Calculated properties

Q: What does HSE06 hybrid DFT give for an Al antisite on the N site in 2H-aluminum nitride (charge +1, spin 3/2, about C3v symmetry, nucleus: N with 4 Al at 1.88 to 1.89 Å, 2.95 Å from the atom with the most spin, mean of 3 alike)?
A: The net p-electron spin within the atom's projector augmented-wave sphere is 0.055 electrons.

Q: What does HSE06 hybrid DFT give for an oxygen divacancy in quartz-type germania (charge -1, spin 1/2, about C2 symmetry, nucleus: O with 2 Ge at 1.72 to 1.80 Å, 3.78 Å from the atom with the most spin, mean of 2 alike)?
A: The net p-electron spin within the atom's projector augmented-wave sphere is 0.031 electrons.

Task: estimate the HSE06 hybrid DFT result for Sc on Hf's site in monoclinic HfO2 [P21/c] (charge 0, spin 1/2, about C1 symmetry, nucleus: O with 2 Hf at 2.02 to 2.10 Å and 1 Sc at 2.05 Å, 2.76 Å from the atom with the most spin) (remark: a lower, rearranged state exists).
Answer: net p-electron spin within the atom's projector augmented-wave sphere 0.029 electrons

Task: estimate the HSE06 hybrid DFT result for a Ga antisite on the Zn site neighboring a Zn antisite on the Ga site in IGZO (InGaZnO4) [P2/m, No. 10] (Ga and Zn ordered in rows, charge +1, spin 1/2, about C1 symmetry, nucleus: O with 1 Ga at 1.95 Å and 2 Zn at 2.04 to 2.07 Å, with the most spin).
Answer: net p-electron spin within the atom's projector augmented-wave sphere 0.618 electrons

Q: What does HSE06 hybrid DFT give for an oxygen–silicon divacancy in low quartz (silica) (charge +1, spin 1/2, about C1 symmetry, nucleus: O with 2 Si at 1.59 to 1.64 Å, 3.52 Å from the atom with the most spin) (remark: this charge is never the stable one)?
A: The net p-electron spin within the atom's projector augmented-wave sphere is 0.031 electrons.

Task: estimate the HSE06 hybrid DFT result for a Ge substitutional on In neighboring a N substitutional on O in c-indium(III) oxide (charge +1, spin 1/2, on the In site with 6 O at a mean 2.18 Å, about C1 symmetry, nucleus: N with 1 Ge at 1.96 Å and 3 In at 2.21 to 2.50 Å, part of the defect and with the most spin) (remark: this charge is never the stable one).
Answer: net p-electron spin within the atom's projector augmented-wave sphere 0.531 electrons

Q: What does HSE06 hybrid DFT give for the Ga self-interstitial in beta-gallium(III) oxide [C2/m, No. 12] (charge +2, spin 1/2, about Cs symmetry, nucleus: O with 3 Ga at 1.82 to 1.84 Å, 1.82 Å from the atom with the most spin) (remark: this charge is never the stable one)?
A: The net p-electron spin within the atom's projector augmented-wave sphere is 0.037 electrons.

Q: What does HSE06 hybrid DFT give for a Ti substitutional on Si in sinoite (disilicon dinitride oxide) (charge -2, spin 1, about C1 symmetry, nucleus: N with 2 Si at 1.64 Å and 1 Ti at 2.08 Å, 2.08 Å from the atom with the most spin) (remark: this charge is never the stable one; the ground state is unsure)?
A: The net p-electron spin within the atom's projector augmented-wave sphere is -0.004 electrons.

Q: What does HSE06 hybrid DFT give for the O self-interstitial in wurtzite zinc oxide (charge +1, spin 1/2, about C1 symmetry, nucleus: O with 1 O at 1.32 Å and 2 Zn at 2.07 Å, part of the defect and with the most spin, mean of 2 alike)?
A: The net p-electron spin within the atom's projector augmented-wave sphere is 0.370 electrons.

Task: estimate the HSE06 hybrid DFT result for a N substitutional on O in m-zirconium dioxide (charge 0, spin 1/2, on the O site with 3 Zr at a mean 2.09 Å, about C1 symmetry, nucleus: N with 3 Zr at 2.12 to 2.20 Å, part of the defect and with the most spin) (remark: this charge is never the stable one).
Answer: net p-electron spin within the atom's projector augmented-wave sphere 0.511 electrons

Task: estimate the HSE06 hybrid DFT result for a Fe substitutional on Si in beta-silicon nitride (charge 0, spin 2, about Cs symmetry, nucleus: N with 3 Si at 1.73 to 1.74 Å, 4.45 Å from the atom with the most spin) (remark: the ground state is unsure).
Answer: net p-electron spin within the atom's projector augmented-wave sphere -0.018 electrons

Task: estimate the HSE06 hybrid DFT result for Fe on Ti's site in anatase TiO2 [I41/amd] (charge +1, spin 3/2, about D2d symmetry, nucleus: O with 1 Fe at 1.86 Å and 2 Ti at 2.01 to 2.02 Å, 1.86 Å from the atom with the most spin, mean of 4 alike) (remark: a lower, rearranged state exists).
Answer: net p-electron spin within the atom's projector augmented-wave sphere 0.007 electrons

Q: What does HSE06 hybrid DFT give for N on O's site in ZrSiO4 [I41/amd] (charge 0, spin 1/2, about Cs symmetry, nucleus: N with 1 Si at 1.71 Å and 2 Zr at 2.19 to 2.28 Å, part of the defect and with the most spin)?
A: The net p-electron spin within the atom's projector augmented-wave sphere is 0.536 electrons.

Q: What does HSE06 hybrid DFT give for the Al self-interstitial in alpha-aluminum oxide (charge -2, spin 1/2, about C3 symmetry, nucleus: O with 4 Al at 1.85 to 1.94 Å, 1.89 Å from the atom with the most spin, mean of 3 alike) (remark: the state is in doubt)?
A: The net p-electron spin within the atom's projector augmented-wave sphere is 0.031 electrons.

Q: What does HSE06 hybrid DFT give for a vacancy on the B sublattice in h-boron nitride (at the measured lattice, charge -1, spin 1, about D3h symmetry, nucleus: N with 3 B at 1.44 to 1.47 Å, 2.45 Å from the atom with the most spin, mean of 6 alike)?
A: The net p-electron spin within the atom's projector augmented-wave sphere is 0.020 electrons.

Task: estimate the HSE06 hybrid DFT result for Al on Si's site in HfSiO4 [I41/amd] (charge +1, spin 1, about C2 symmetry, nucleus: O with 1 Si at 1.63 Å and 2 Hf at 2.11 to 2.32 Å, 2.79 Å from the atom with the most spin, mean of 2 alike) (remark: a lower, rearranged state exists).
Answer: net p-electron spin within the atom's projector augmented-wave sphere 0.030 electrons

Q: What does HSE06 hybrid DFT give for the N interstitial in 3C-silicon carbide [F-43m, No. 216] (3C polytype, charge +2, spin 1/2, about C2v symmetry, nucleus: N with 1 C at 1.26 Å and 2 Si at 1.85 Å, part of the defect and with the most spin)?
A: The net p-electron spin within the atom's projector augmented-wave sphere is 0.355 electrons.

Q: What does HSE06 hybrid DFT give for La on Zr's site in HfZrO4 [Pc] (polar orthorhombic phase, Hf and Zr in alternate (001) planes, charge +2, spin 3/2, about C1 symmetry, nucleus: O with 2 Zr at 2.16 to 2.20 Å, 1 Hf at 2.25 Å and 1 O at 2.30 Å, with the most spin) (remark: a lower, rearranged state exists; the ground state is unsure; the defect's images may have set the spin's place)?
A: The net p-electron spin within the atom's projector augmented-wave sphere is 0.523 electrons.

Q: What does HSE06 hybrid DFT give for a vacancy of O next to a vacancy of Sr in tetragonal SrTiO3 [I4/mcm] (charge +1, spin 1/2, on the O site with 4 Sr and 2 Ti at a mean 2.49 Å, about C1 symmetry, nucleus: Ti with 5 O at 1.76 to 1.93 Å, 1.93 Å from the atom with the most spin) (remark: this charge is never the stable one; some of the distortion may be the host's own)?
A: The net p-electron spin within the atom's projector augmented-wave sphere is -0.004 electrons and the d contribution to the site's PAW-sphere spin magnetisation is -0.041 electrons.

Task: estimate the HSE06 hybrid DFT result for a Li substitutional on Ga in wurtzite gallium nitride [P6_3mc, No. 186] (charge -1, spin 1/2, about C3v symmetry, nucleus: N with 4 Ga at 1.95 to 1.96 Å, 2.98 Å from the atom with the most spin, mean of 3 alike).
Answer: net p-electron spin within the atom's projector augmented-wave sphere 0.032 electrons